{"formula": "ZrSi2", "sg": "Cmcm, #63", "case": "Mo_Zr", "xc": "r2SCAN", "remark": "not checked against measurements", "dissolution energy of Mo with elemental bulk Mo and Zr as reference states [eV]": 2.34}
{"formula": "Si", "case": "O_i–Te_Si center, charge +1, spin 1/2, about Cs symmetry, nucleus: Si with 4 Si at 2.35 to 2.36 Å, 3.63 Å from the atom with the most spin, mean of 2 alike", "xc": "r2SCAN on HSE06 geometries", "remark": "probably depends on the cell's size", "net spin within the atom's Voronoi cell [electrons]": 0.012}